Computed values

1. the gas-phase protolysis MoBr4 + CH3OH → Mo(CH3O)Br3 + HBr: ωB97X-D3(BJ) Mo-Br distance (reacting bond in the first reactant) 2.36 Å, Mo-Br Mayer bond order (reacting bond in the first reactant) 1.17, Hirshfeld charge on the Mo in the first reactant 0.49 e, H-O distance (reacting bond in the second reactant) 0.96 Å, H-O Mayer bond order (reacting bond in the second reactant) 0.98
2. transition state for the gas-phase protolysis reaction MoBr₄ + N₂H₄ → Mo(NH₂NH)Br₃ + HBr, triplet path: ωB97X-D3(BJ) Mo-Br distance (breaking bond) 2.78 Å, Mo-Br Mayer bond order (breaking bond) 0.45, H-N distance (breaking bond) 1.77 Å, H-N Mayer bond order (breaking bond) 0.06, Mo-N distance (forming bond) 2.04 Å, Mo-N Mayer bond order (forming bond) 1.36
3. gas-phase ligand-exchange reaction MoO₂Br₂ + In(CH₃)₃ → MoO₂(CH₃)Br + In(CH₃)₂Br: ωB97X-D3(BJ) Mo-Br distance (reacting bond in the first reactant) 2.38 Å, Mo-Br Mayer bond order (reacting bond in the first reactant) 1.03, Hirshfeld charge on the Mo in the first reactant 0.83 e, In-C distance (reacting bond in the second reactant) 2.15 Å, In-C Mayer bond order (reacting bond in the second reactant) 1.03, Hirshfeld charge on the In in the second reactant 0.60 e
4. [MoO₂Br₂···Si(NH₂)₄]‡ transition state on the gas-phase pathway to MoO₂(NH₂)Br + SiBr(NH₂)₃, singlet path; second reactant: a molecular model of an amino group; surface modeled: silicon nitride: ωB97X-V (remark: another of the model's groups binds in the highest saddle, which may lie too low) Mo-Br distance (breaking bond) 3.00 Å, Mo-Br Mayer bond order (breaking bond) 0.35, Si-N distance (breaking bond) 1.96 Å, Si-N Mayer bond order (breaking bond) 0.77, Mo-N distance (forming bond) 2.15 Å, Mo-N Mayer bond order (forming bond) 0.62